Computed values

* the gas-phase ligand exchange NbH3Cp2 + Al(CH3)3 → NbH3(CH3)Cp + Al(CH3)2Cp: ωB97M-V//ωB97X-D3(BJ) Eckart κ(T) for the highest transition state at T = 100 °C 1, Eckart κ(T) for the highest transition state at T = 200 °C 1, Eckart κ(T) for the highest transition state at T = 300 °C 1, Eckart κ(T) for the highest transition state at T = 400 °C 1
* the gas-phase protolysis BBr2NH2 + NH3 → BBr(NH2)2 + HBr: ωB97M-V//ωB97X-D3(BJ) Eckart κ(T) for the highest transition state at T = 100 °C 1, Eckart κ(T) for the highest transition state at T = 200 °C 1, Eckart κ(T) for the highest transition state at T = 300 °C 1, Eckart κ(T) for the highest transition state at T = 400 °C 1
* gas-phase silyl group transfer between CoCl2 and SiH2Cl2 producing Co(SiHCl2)Cl and HCl: ωB97M-V//ωB97X-D3(BJ) Eckart κ(T) for the highest transition state at T = 100 °C 1, Eckart κ(T) for the highest transition state at T = 200 °C 1, Eckart κ(T) for the highest transition state at T = 300 °C 1, Eckart κ(T) for the highest transition state at T = 400 °C 1
* gas-phase oxidative addition Ru(C2H5)Cp(CO) + PH3 → RuH(C2H5)(PH2)Cp(CO): ωB97M-V//ωB97X-D3(BJ) Eckart κ(T) for the highest transition state at T = 100 °C 1.3, Eckart κ(T) for the highest transition state at T = 200 °C 1.2, Eckart κ(T) for the highest transition state at T = 300 °C 1.1, Eckart κ(T) for the highest transition state at T = 400 °C 1.1
* the gas-phase abstraction IrCl(CO)3 + CH3 → Ir(CO)3 + CH3Cl: ωB97M-V//ωB97X-D3(BJ) Eckart κ(T) for the highest transition state at T = 100 °C 1.2, Eckart κ(T) for the highest transition state at T = 200 °C 1.1, Eckart κ(T) for the highest transition state at T = 300 °C 1.1, Eckart κ(T) for the highest transition state at T = 400 °C 1.1
* gas-phase protolysis Pt(MeCp)(CH3)3 + CH3C(O)OH → Pt(CH3C(O)O)(MeCp)(CH3)2 + CH4: ωB97M-V//ωB97X-D3(BJ) Eckart κ(T) for the highest transition state at T = 100 °C 4.3, Eckart κ(T) for the highest transition state at T = 200 °C 2.3, Eckart κ(T) for the highest transition state at T = 300 °C 1.7, Eckart κ(T) for the highest transition state at T = 400 °C 1.5
* the gas-phase abstraction Al(CH3CH(CH3)O)(CH3)2 + O → Al(CH3C(CH3)O)(CH3)2 + OH: ωB97M-V//ωB97X-D3(BJ) Eckart κ(T) for the highest transition state at T = 100 °C 1, Eckart κ(T) for the highest transition state at T = 200 °C 1, Eckart κ(T) for the highest transition state at T = 300 °C 1, Eckart κ(T) for the highest transition state at T = 400 °C 1
* gas-phase protolysis Sc(Me-amd)3 + N2H4 → Sc(Me-amd)2(NH2NH) + HMe-amd, HMe-amd: N,N'-dimethylacetamidine, Me-amd: N,N'-dimethylacetamidinate: ωB97M-V//ωB97X-D3(BJ) Eckart κ(T) for the highest transition state at T = 100 °C 1, Eckart κ(T) for the highest transition state at T = 200 °C 1, Eckart κ(T) for the highest transition state at T = 300 °C 1, Eckart κ(T) for the highest transition state at T = 400 °C 1
* gas-phase conversion of Mo(OH)Cl4 to Mo(OH)2Cl3 via protonolysis by H2O with release of HCl: ωB97M-V//ωB97X-D3(BJ) Eckart κ(T) for the highest transition state at T = 100 °C 1.3, Eckart κ(T) for the highest transition state at T = 200 °C 1.2, Eckart κ(T) for the highest transition state at T = 300 °C 1.1, Eckart κ(T) for the highest transition state at T = 400 °C 1.1
* gas-phase reaction Hf(N(CH3)2)3Cp + cyclo[NHSiH2NHSiH2] → Hf(NHSiH2NHSiH2(cyclo[CHCHCHCHCH]))(N(CH3)2)3, second reactant: a molecular model of a silazane ring of two Si; surface modeled: silicon nitride: ωB97M-V//ωB97X-D3(BJ) (remark: another of the model's groups binds in the highest saddle, which may lie too low) Eckart κ(T) for the highest transition state at T = 100 °C 1, Eckart κ(T) for the highest transition state at T = 200 °C 1, Eckart κ(T) for the highest transition state at T = 300 °C 1, Eckart κ(T) for the highest transition state at T = 400 °C 1
* Ir(hfac)(CO)2(g) + HCl(g) → IrCl(CO)2(g) + Hhfac(g), Hhfac: hexafluoroacetylacetone (enol), hfac: hexafluoroacetylacetonate: ωB97M-V//ωB97X-D3(BJ) Eckart κ(T) for the highest transition state at T = 100 °C 1, Eckart κ(T) for the highest transition state at T = 200 °C 1, Eckart κ(T) for the highest transition state at T = 300 °C 1, Eckart κ(T) for the highest transition state at T = 400 °C 1
* gas-phase ligand exchange SiH(N(CH3)2)3 + Al(CH3)3 → SiH(CH3)(N(CH3)2)2 + Al(N(CH3)2)(CH3)2: ωB97M-V//ωB97X-D3(BJ) Eckart κ(T) for the highest transition state at T = 100 °C 1, Eckart κ(T) for the highest transition state at T = 200 °C 1, Eckart κ(T) for the highest transition state at T = 300 °C 1, Eckart κ(T) for the highest transition state at T = 400 °C 1
* addition OsO4(g) + GeH4(g) → OsO2(GeH3O)(OH)(g): ωB97M-V//ωB97X-D3(BJ) Eckart κ(T) for the highest transition state at T = 100 °C 1.7, Eckart κ(T) for the highest transition state at T = 200 °C 1.4, Eckart κ(T) for the highest transition state at T = 300 °C 1.2, Eckart κ(T) for the highest transition state at T = 400 °C 1.2
* gas-phase conversion of SiHF2N(CH3)2 to SiF3N(CH3)2 via protonolysis by HF with release of H2: ωB97M-V//ωB97X-D3(BJ) Eckart κ(T) for the highest transition state at T = 100 °C 1.9, Eckart κ(T) for the highest transition state at T = 200 °C 1.5, Eckart κ(T) for the highest transition state at T = 300 °C 1.3, Eckart κ(T) for the highest transition state at T = 400 °C 1.2
* the gas-phase ligand exchange CoCl2 + SiH2I2 → CoClI + SiH2ClI: ωB97M-V//ωB97X-D3(BJ) Eckart κ(T) for the highest transition state at T = 100 °C 1, Eckart κ(T) for the highest transition state at T = 200 °C 1, Eckart κ(T) for the highest transition state at T = 300 °C 1, Eckart κ(T) for the highest transition state at T = 400 °C 1
* gas-phase ligand exchange Ru(Me-amd)2(CO)2 + AlCl3 → Ru(Me-amd)Cl(CO)2 + Al(Me-amd)Cl2, Me-amd: N,N'-dimethylacetamidinate: ωB97M-V//ωB97X-D3(BJ) Eckart κ(T) for the highest transition state at T = 100 °C 1, Eckart κ(T) for the highest transition state at T = 200 °C 1, Eckart κ(T) for the highest transition state at T = 300 °C 1, Eckart κ(T) for the highest transition state at T = 400 °C 1
* the gas-phase protolysis VOCl3 + CH3OH → VO(CH3O)Cl2 + HCl: ωB97M-V//ωB97X-D3(BJ) Eckart κ(T) for the highest transition state at T = 100 °C 1.5, Eckart κ(T) for the highest transition state at T = 200 °C 1.3, Eckart κ(T) for the highest transition state at T = 300 °C 1.2, Eckart κ(T) for the highest transition state at T = 400 °C 1.1
* gas-phase conversion of W(OH)2Cl3 to W(OH)3Cl2 via protonolysis by H2O with release of HCl: ωB97M-V//ωB97X-D3(BJ) Eckart κ(T) for the highest transition state at T = 100 °C 1.1, Eckart κ(T) for the highest transition state at T = 200 °C 1.1, Eckart κ(T) for the highest transition state at T = 300 °C 1.1, Eckart κ(T) for the highest transition state at T = 400 °C 1
* the gas-phase protolysis Ru(C2H5)Cp(CO)2 + PH3 → Ru(PH2)Cp(CO)2 + C2H6: ωB97M-V//ωB97X-D3(BJ) Eckart κ(T) for the highest transition state at T = 100 °C 1.8, Eckart κ(T) for the highest transition state at T = 200 °C 1.4, Eckart κ(T) for the highest transition state at T = 300 °C 1.3, Eckart κ(T) for the highest transition state at T = 400 °C 1.2
* gas-phase reaction MoOF4 + Si(OCH3)(OSiH3)3 → Mo(OSi(OSiH3)3)(CH3O)F4, second reactant: a molecular model of a methoxy group; surface modeled: silica: ωB97M-V//ωB97X-D3(BJ) (ωB97X-V for some structures) Eckart κ(T) for the highest transition state at T = 100 °C 1, Eckart κ(T) for the highest transition state at T = 200 °C 1, Eckart κ(T) for the highest transition state at T = 300 °C 1, Eckart κ(T) for the highest transition state at T = 400 °C 1
* gas-phase oxygen transfer NbCp(CO)3 + N2O → NbOCp(CO)3 + N2: ωB97M-V//ωB97X-D3(BJ) Eckart κ(T) for the highest transition state at T = 100 °C 1, Eckart κ(T) for the highest transition state at T = 200 °C 1, Eckart κ(T) for the highest transition state at T = 300 °C 1, Eckart κ(T) for the highest transition state at T = 400 °C 1
* Ta(CH2)(CH3)2Cl2 + OH abstraction channel of the gas-phase O + Ta(CH3)3Cl2 reaction: ωB97M-V//ωB97X-D3(BJ) Eckart κ(T) for the highest transition state at T = 100 °C 1, Eckart κ(T) for the highest transition state at T = 200 °C 1, Eckart κ(T) for the highest transition state at T = 300 °C 1, Eckart κ(T) for the highest transition state at T = 400 °C 1
* the gas-phase reaction Hf(CH3)2Cp2 + Si(OH)3(Si(OH)3) → Hf(Si(OH)3)(CH3)Cp2 + Si(OH)3(CH3), second reactant: a molecular model of an oxygen vacancy, which is an Si-Si bond; surface modeled: silica: ωB97M-V//ωB97X-D3(BJ) (remark: another of the model's groups binds in the highest saddle, which may lie too low) Eckart κ(T) for the highest transition state at T = 100 °C 1, Eckart κ(T) for the highest transition state at T = 200 °C 1, Eckart κ(T) for the highest transition state at T = 300 °C 1, Eckart κ(T) for the highest transition state at T = 400 °C 1
* gas-phase conversion of SiCl(CH3)3 to SiCl(CH3)2(SCH3) via protonolysis by CH3SH with release of CH4: ωB97M-V//ωB97X-D3(BJ) Eckart κ(T) for the highest transition state at T = 100 °C 1.7, Eckart κ(T) for the highest transition state at T = 200 °C 1.4, Eckart κ(T) for the highest transition state at T = 300 °C 1.2, Eckart κ(T) for the highest transition state at T = 400 °C 1.2
* protolysis of Al(CH3CH(CH3)O)(CH3)(NH2) by NH3 in the gas phase, giving Al(CH3CH(CH3)O)(NH2)2 and CH4: ωB97M-V//ωB97X-D3(BJ) Eckart κ(T) for the highest transition state at T = 100 °C 5, Eckart κ(T) for the highest transition state at T = 200 °C 2.6, Eckart κ(T) for the highest transition state at T = 300 °C 1.9, Eckart κ(T) for the highest transition state at T = 400 °C 1.6
* the gas-phase protolysis BBrI2 + HI → BI3 + HBr: ωB97M-V//ωB97X-D3(BJ) Eckart κ(T) for the highest transition state at T = 100 °C 1.7, Eckart κ(T) for the highest transition state at T = 200 °C 1.4, Eckart κ(T) for the highest transition state at T = 300 °C 1.3, Eckart κ(T) for the highest transition state at T = 400 °C 1.2
* gas-phase oxygen atom transfer reaction RuCl4 + N2O → RuOCl4 + N2: ωB97M-V//ωB97X-D3(BJ) (remark: spin-contaminated) Eckart κ(T) for the highest transition state at T = 100 °C 1.5, Eckart κ(T) for the highest transition state at T = 200 °C 1.3, Eckart κ(T) for the highest transition state at T = 300 °C 1.2, Eckart κ(T) for the highest transition state at T = 400 °C 1.1
* the gas-phase ligand exchange BBr2CH3 + Al(CH3)3 → BBr(CH3)2 + Al(CH3)2Br: ωB97M-V//ωB97X-D3(BJ) Eckart κ(T) for the highest transition state at T = 100 °C 1, Eckart κ(T) for the highest transition state at T = 200 °C 1, Eckart κ(T) for the highest transition state at T = 300 °C 1, Eckart κ(T) for the highest transition state at T = 400 °C 1
* gas-phase conversion of WOCl4 to WO(CH3S)Cl3 via protonolysis by CH3SH with release of HCl: ωB97M-V//ωB97X-D3(BJ) Eckart κ(T) for the highest transition state at T = 100 °C 1.3, Eckart κ(T) for the highest transition state at T = 200 °C 1.2, Eckart κ(T) for the highest transition state at T = 300 °C 1.1, Eckart κ(T) for the highest transition state at T = 400 °C 1.1
* gas-phase conversion of SiHClF2 to SiHF3 via protonolysis by HF with release of HCl: ωB97M-V//ωB97X-D3(BJ) Eckart κ(T) for the highest transition state at T = 100 °C 1.1, Eckart κ(T) for the highest transition state at T = 200 °C 1, Eckart κ(T) for the highest transition state at T = 300 °C 1, Eckart κ(T) for the highest transition state at T = 400 °C 1
* gas-phase conversion of WO(CH3O)3Cl to WO(CH3O)4 via protonolysis by CH3OH with release of HCl: ωB97M-V//ωB97X-D3(BJ) Eckart κ(T) for the highest transition state at T = 100 °C 1, Eckart κ(T) for the highest transition state at T = 200 °C 1, Eckart κ(T) for the highest transition state at T = 300 °C 1, Eckart κ(T) for the highest transition state at T = 400 °C 1
* the gas-phase ligand exchange Ga(CH3)3 + SiF4 → Ga(CH3)2F + SiF3CH3: ωB97M-V//ωB97X-D3(BJ) Eckart κ(T) for the highest transition state at T = 100 °C 1, Eckart κ(T) for the highest transition state at T = 200 °C 1, Eckart κ(T) for the highest transition state at T = 300 °C 1, Eckart κ(T) for the highest transition state at T = 400 °C 1